DFT results

| compound | space group | system | method | result |
|---|---|---|---|---|
| Ti2BeAlB | No. 38 | - | phonons alone in r2SCAN, at 300 K | mean free path of conduction electrons at 300 K with the r2SCAN meta-GGA 8.4 nm |
| Zn2Pt3O8 | No. 12 | temperature: 300 | r²SCAN | Λ at κ_cum/κ_L = 0.5 (r2SCAN phonon BTE, 300 K) 193.6 nm |
| L12-ordered AgAu3 | - | - | r²SCAN | net magnetization 0.00 Bohr magnetons per atom |
| LiAsTe2 | R-3m | - | r2SCAN+rVV10 | frequency of the lowest-lying optic mode at the zone centre -22 cm^-1; highest zone-centre vibrational frequency including the LO shift 299 cm^-1 |